At the HISS+SOC level, HfIrPdSc in F-43m, No. 216 shows a DOS near EF (about ±0.2 eV) of 0.355 states/eV per atom and a mean Fermi velocity ⟨vF⟩ of 6.393 10⁵ m/s.
Measurements on CoSbS (paracostibite, Pbca) find a density of 6.9 g/cm³ (natural mineral, measured density). At the r²SCAN level, CoSbS (cobalt antimony sulfide) in P2_1/c, No. 14 shows a lattice constant a of 6.028 Å, a unit cell dimension b of 5.814 Å, a unit-cell edge length c of 6.036 Å, a crystal density of 6.938 g/cc, a nearest-neighbor distance averaged over all atoms of 2.352 Å and a cell angle beta (conventional cell) of 105.7 °.